Computed values

## NiPTa (Pnma, #62), mobile electrons
HSE06 with spin–orbit coupling results
maximum PF/τ at 300 K: 17 ×10¹⁰ W/(m K² s)
maximum PF/τ at 600 K: 49 ×10¹⁰ W/(m K² s)
maximum PF/τ at 900 K: 55 ×10¹⁰ W/(m K² s)

## zinc aluminate spinel, holes in the valence band
r2SCAN with spin–orbit coupling results
maximum PF/τ at 300 K: 33 ×10¹⁰ W/(m K² s)
maximum PF/τ at 600 K: 66 ×10¹⁰ W/(m K² s)
maximum PF/τ at 900 K: 82 ×10¹⁰ W/(m K² s)